Calculated properties

In5AlAs3Sb3 (Pm), neutral As vacancy (site 1 of 3), 24-atom cell
functional: r2SCAN
mean outward shift of the defect site's first shell of neighbours: -0.159 Å
largest shift of a host atom: 0.765 Å

Cl2 Hg1 O2 Pb1 Sn1 (Cm)
functional: HSE06
remark: doubtful: it includes the strain energy of another functional's geometry
energy of mixing from Pb2HgO2Cl2 and Sn2HgO2Cl2 in the C2/m structure: -2.838 meV/atom

Cd2 Hg2 S3 Se1 (Pm), tellurium-for-sulfur substitution (site 1 of 3), 1 in every 12 substituted
functional: HSE06
calculated widest gap near the Fermi level: 0.879 eV
calculated gap between filled and empty levels: 0.879 eV

Fe2 Ni2 Pd1 Pt1(101) slab (P4/mmm), 7.7 Å thick layer
functional: LDA
density of states within about 0.2 eV of the Fermi level: 1.081 states/eV per atom
spin polarisation near the Fermi level: -62.40 %
largest spin moment on one atom: 3.057 μB

Mn3 Sn2 (R-3m)
functional: PBEsol
remark: not the ground state; without LO-TO splitting
highest zone-center phonon frequency: 287 cm⁻¹

Al4 C5 Zr2 (R-3m), sodium-for-zirconium substitution, 1 in every 6 substituted
functional: HSE06
density of states within about 0.4 eV of the Fermi level: 0.284 states/eV per atom

Al5 Fe4 Ni1(110) slab (P4/mmm), 8.1 Å thick layer
functional: PBEsol
mean distance to the nearest neighbour: 2.456 Å
distance between the film's outermost nuclei: 6.538 Å
shortest distance between two atoms: 2.434 Å

Ag2 In1 Mg8(010) slab (Imm2), 21.3 Å thick layer
functional: LDA
remark: doubtful: it includes the strain energy of another functional's geometry
surface energy: 0.93 J/m²